formula  case  method  remark  infrared intensity (per cell, field normal to the surface) [km/mol]
hydroxylated α-cristobalite SiO2(101) (single silanols, 4.9 OH/nm²)  band of the Si-O stretch of O bonded to B and Si (mixed with the bend of OH bonded to Si; motion of the slab's own bonds; one mode per cell) at the reacting site after the step O-H* + BCl3 → O-BCl2* + HCl, cell covering 1.6 square nanometres  rev-vdW-DF2  not checked against measurements; the product may have lower forms  190
H/Si(100)-(2×1) at 1 ML coverage (one H on each dimerized Si)  band of the bend of SiH bonded to three Si (6 modes per cell) at the reacting site before the step Si-H* + CoCp2 → Si-C5H5* + CoH(C5H5), cell covering 1.2 square nanometres  r²SCAN+rVV10  not checked against measurements  0.7
β-Si3N4(0001) surface terminated with 6.0 NH2 and 6.0 NH per nm²  band of the Si-N stretch of NH2 bonded to Si (mixed with the motion of the slab's own bonds; 6 modes per cell) at the reacting site before the step N-MoF5* + N2H4 → N-MoF4(NHNH2)* + HF (earlier: MoF6 binds at N-H and loses F as HF; one surface proton had also moved), cell covering 1.5 square nanometres  r²SCAN+rVV10  not checked against measurements; less sure, as it couples to atoms that were held  79
amorphous InGaZnO4 with 6.9 OH per nm²  band of the symmetric C-H stretch of CH3 bonded to C (3 modes per cell) at the reacting site after the step O-H* + Si(OEt)4 → O-Si(OEt)3* + EtOH, 1.2 nm² cell  PBEsol  not checked against measurements; one small patch, and a learned potential made the glass; the product may have lower forms  0.9
Mo(110) (clean)  band of the antisymmetric Ru-C stretch of CH2 bonded to C and Ru (2 modes per cell) at the reacting site after the step Ru(dmbd)(CO)3 → Ru(dmbd)(CO)2* + CO* (dmbd = 2,3-dimethylbutadiene), cell covering 1.1 square nanometres  PBEsol  not checked against measurements; the product may have lower forms  0.4
surface-hydroxylated α-Al2O3(0001) with bridge-bonded OH at an areal density of 15.3 nm⁻²  band of the antisymmetric Al-O stretch of OH bonded to two Al (one mode per cell) at the reacting site after the step Ru(chd)(CO)3 → Ru(chd)(CO)2* + CO (chd = 1,3-cyclohexadiene), cell covering 1.4 square nanometres  rev-vdW-DF2  not checked against measurements; the product may have lower forms; less sure, as it couples to atoms that were held  12